First-principles data

tetragonal Al1 Mn1 V1 (I4mm, No. 107) was studied in r2SCAN (remark: without LO-TO splitting), where its highest zone-center phonon equals 422 cm-1.